Calculated properties

Within PBEsol, a (0001) slab of InCu$_{3}$O$_{2}$ (indium copper oxide) (space group R$\bar{3}$m, rhombohedral) (6.5 Å film) is found to have a surface energy of 0.12 J/m2.
Within HSE06@PBE, the (111) surface of diamond cubic Si (space group Fd-3m) (6.3 Å film, hydrogen-capped) is found to have an ionization energy of 5.27 eV.
Within LDA, a (110) slab of Cd$_{3}$S$_{2}$Se (space group Cmc2$_{1}$, orthorhombic) (18.8 Å film) is found to have an electron affinity of 4.88 eV.
Within PBE+D3(BJ), a neutral tungsten vacancy (V$_\text{W}$) (next to 3 S and 3 Se) in SSeW (space group P$\bar{6}$m2, hexagonal) (36-atom cell) (remark: doubtful) is found to have a net spin moment of the cell of 0.238 μB and a largest spin moment on one atom of 0.047 μB.
Within vdW-DF-C09, Ta2Nb3N5 (space group Amm2) is found to have an energy of formation of -1.65 eV/atom.
Within PBEsol+U, molybdenum-site tantalum (Ta$_\text{Mo}$) (site 2 of 2) in CaCdMo$_{2}$O$_{8}$ (calcium cadmium molybdenum oxide) (space group I$\bar{4}$, tetragonal) (1 in 4) is found to have a net spin moment of the cell of 1 μB and a largest spin moment on one atom of 0.132 μB.
A (10$\bar{1}$0) slab of Pt$_{2}$Si (platinum silicide) (space group P$\bar{6}$2m, hexagonal) (11.2 Å film) was studied in PBEsol, where its density of states within about 0.2 eV of the Fermi level equals 0.269 states/eV per atom.
Within MS2, a (11$\bar{2}$0) slab of NbP (niobium phosphide) (space group P$\bar{6}$m2, hexagonal) (4.9 Å film) is found to have a density of states within about 0.2 eV of the Fermi level of 0.996 states/eV per atom.